Computed values

When CoFe2Ge [P4/mmm] (lattice parameters set to Fe2SiGe values) is calculated with r2SCAN+SOC, the density of states within about 0.2 eV of the Fermi energy is 0.736 states/eV per atom, the maximum local spin moment is 2.421 μB and the highest atom-resolved orbital moment m_L in absolute value is 0.063 μB.
We ran r2SCAN on Au2GeSb [R-3m] and found that its lattice parameter a is 3.965 Å, its unit-cell parameter c is 18.61 Å, its mass density is 11.56 g/cm^3 and its average nearest-neighbor distance is 2.723 Å.
When hexagonal CoMnGe [P63/mmc] (biaxially strained by +2.4% in the (10-10) plane) is calculated with HSE06, the minimum optical phonon frequency ω_min at the Γ point (imaginary modes negative) is -46.74 cm-1.
We ran MACE-MPA-0 (machine-learned potential) on BaZn2O3 [Immm] (remark: without LO-TO splitting) and found that its top zone-centre optical mode is 481 cm-1.